rVV10 predicts that TaMnPd₆ (P4/mmm) has an enthalpy of formation of -0.37 eV per atom. MACE-MPA-0 (machine-learned potential) gives ZrCoCu4 (F-43m) an enthalpy of formation of -0.06 eV per atom. MS2 gives NbPtCu₄ (F4̄3m) (remark: doubtful: it includes the strain energy of another functional's geometry) an enthalpy of formation of -0.18 eV per atom. GGA-PBEsol gives Sc₅GaN₆ (P4/mmm) an enthalpy of formation of -1.74 eV per atom. r2SCAN meta-GGA predicts that ZrIr₂Si₃ (I4/mmm) has an enthalpy of formation of -0.85 eV per atom. DFT-LDA predicts that In₂Ga₂Te₃S (Cmmm) (remark: doubtful: it includes the strain energy of another functional's geometry) has an enthalpy of formation of -0.33 eV per atom. SevenNet-0 (machine-learned potential) gives URh₂Sn₂ (I4/mmm) (remark: not the ground state) an enthalpy of formation of -0.23 eV per atom. DFT-LDA gives Zr₄FeNiBi₂ (Pm) (remark: doubtful: it includes the strain energy of another functional's geometry) an enthalpy of formation of -0.33 eV per atom.